Calculated properties

[PBEsol] PtPdSr₂Ge₆ in Amm2, no. 38: atomic volume = 20 A^3/atom